Calculated properties

CsCl-type cobalt aluminide (-1.6% equibiaxial strain in (001)) was studied in PET-OMat-S (machine-learned potential), where its energy relative to the unstrained structure equals 4.554 meV per atom and its direction-averaged in-plane stress σ$_{ip}$ (positive for tension) equals -3.888 GPa. Within PBEsol, zinc-blende CdS (space group F-43m) (+2.4% biaxial strain in the (001) plane, other dimensions held) (remark: doubtful) is found to have an energy relative to the unstrained structure of 9.839 meV per atom. AlB2-type ScB2 (space group P6/mmm) (+4.5% shear strain between [11-20] and [0001]) was studied in CHGNet 0.3.0 (machine-learned potential), where its energy relative to the unstrained structure equals 4.361 meV per atom and its σ$_{shear}$ equals 3.084 GPa. Within LDA, AlB$_2$N$_2$P (space group P3m1, trigonal) (-0.75% equibiaxial strain in (0001)) is found to have an energy relative to the unstrained structure of 1.691 meV per atom and a direction-averaged in-plane stress σ$_{ip}$ (positive for tension) of -3.791 GPa. Pd (space group Fm-3m) (+2.25% biaxial strain in the (001) plane, other dimensions held) was studied in MEAM (force field), where its energy relative to the unstrained structure equals 17.48 meV per atom and its direction-averaged in-plane stress σ$_{ip}$ (positive for tension) equals 7.926 GPa. zinc-blende AlAs (space group F-43m) (-1.6% uniaxial strain along [001]) was studied in PBE+D3, where its energy relative to the unstrained structure equals 1.299 meV per atom and its uniaxial normal stress (compression negative) equals -1.101 GPa. Within PBEsol, ZnSr$_2$N$_2$ (space group I4/mmm, tetragonal) (+0.75% equibiaxial strain in (001)) is found to have an energy relative to the unstrained structure of 0.870 meV per atom and a direction-averaged in-plane stress σ$_{ip}$ (positive for tension) of 1.040 GPa. Within MACE-MPA-0 (machine-learned potential), AlInP$_2$ (space group P3m1, trigonal) (-3% equibiaxial strain in (0001)) is found to have an energy relative to the unstrained structure of 23.84 meV per atom and a direction-averaged in-plane stress σ$_{ip}$ (positive for tension) of -5.564 GPa. hcp magnesium (space group P6$_3$/mmc, hexagonal) (+4.5% equibiaxial strain in (10$\bar{1}$0)) was studied in PET-OMAD-S (machine-learned potential), where its energy relative to the unstrained structure equals 17.74 meV per atom and its direction-averaged in-plane stress σ$_{ip}$ (positive for tension) equals 2.574 GPa. Within MACE-MPA-0 (machine-learned potential), Be (beryllium) (space group P6$_3$/mmc, hexagonal) (+1.2% strain applied along the [0001] axis) is found to have an energy relative to the unstrained structure of 1.045 meV per atom and a uniaxial normal stress (compression negative) of 3.512 GPa. CaMg2N2 (space group P-3m1) (-2.4% biaxial strain in the (0001) plane) was studied in PET-OMat-S+D3(BJ) (machine-learned potential), where its energy relative to the unstrained structure equals 12.75 meV per atom and its direction-averaged in-plane stress σ$_{ip}$ (positive for tension) equals -6.850 GPa. Within PET-OMAD-S (machine-learned potential), Mg$_2$SiO$_4$ (magnesium orthosilicate) (space group Fd$\bar{3}$m, cubic) (+2.4% strain applied along the [001] axis) is found to have an energy relative to the unstrained structure of 4.096 meV per atom and a uniaxial normal stress (compression negative) of 5.720 GPa.